hexagonal WSi2 (P6222, hexagonal), +1.6% [1-100] uniaxial strain, lateral dimensions fixed / PBEsol / energy difference ΔE with respect to the unstrained lattice 4.518 meV atom⁻¹ / uniaxial stress (+ tensile, − compressive) 6.679 GPa
Pb2MgSbP (Cmc21) / r2SCAN / atomic volume 28.6 A^3/atom
tetragonal PbPd5As (P4/mmm, tetragonal), biaxial ε∥ = -0.8%, (001) plane / r2SCAN / 589 nm reflectivity 63.82 % / 589 nm refractive index 2.820 / 589 nm extinction coefficient 4.072 / 193 nm refractive index 1.535 / 193 nm extinction coefficient 1.744
orthorhombic PbLi2I4 (Imma, orthorhombic) / PET-OMat-S (machine-learned potential) / heat of formation -1.02 eV per atom
monoclinic TiHf2S4Se2 (Cm, monoclinic) / HSE06+D3 / atomic volume 22.6 A^3/atom
rhombohedral SnGe4 (R-3m, rhombohedral) / PET-OMAD-S (machine-learned potential) / atomic volume 25.0 A^3/atom
hexagonal RuB (P-6m2, hexagonal), +1.6% [11-20] uniaxial strain, lateral dimensions fixed / TPSS / density of states within about 0.2 eV of the Fermi energy 0.294 states/eV per atom / mean magnitude of the group velocity on the Fermi surface 6.345 10⁵ m/s
monoclinic Sn2Mn2MgO5 (Cm, monoclinic) / HISS (remark: not the ground state; doubtful) / directional harmonic mean hole mass ⟨1/mh*⟩⁻¹ 1.847 m0
rhombohedral BiSnInCu3 (R3, rhombohedral) / PET-OMAD-S (machine-learned potential) / softest optical mode frequency at q = 0 (negative if unstable) 48.49 cm-1
orthorhombic CdZrHfC (Amm2, orthorhombic), [100], [010] shear strain component = +1.12% / vdW-DF-cx / density of states within about 0.2 eV of the Fermi energy 0.371 states/eV per atom
tetragonal Bi2Sc2TeSe (P4mm, tetragonal), biaxial ε∥ = +1%, (100) plane / HSE06 / atomic volume 26.2 A^3/atom
C2H12N12O4 (C2/c), at 1 GPa / HSE06+D3 / calculated energy band gap 3.40 eV
orthorhombic Bi2GeO5 (Cmc21, orthorhombic), under biaxial strain of +2% in the (100) plane, other dimensions fixed / r2SCAN+D3(BJ) / calculated smallest direct gap 2.946 eV; vs experiment: Bi2GeO5 (orthorhombic, Cmc21): optical gap = 3.35 eV (powder, nanostructure, from absorption edge near 370 nm, nanosheet microflowers, UV-vis diffuse reflectance)
L12 Al3Ti (Pm-3m, cubic), biaxial ε∥ = -1.5%, (001) plane / MN15-L / calculated energy band gap 0.00 eV; vs experiment: unstrained Al3Ti (phase not stated): band gap = 0 eV (metallic, no gap)
orthorhombic MoB4 (Immm, orthorhombic) / HISS / θD from elastic constants 1145 K
orthorhombic ZnAg2I4 (Aem2, orthorhombic) / GFN1-xTB (tight binding) (remark: without LO-TO splitting) / highest Γ-point phonon frequency 179 cm-1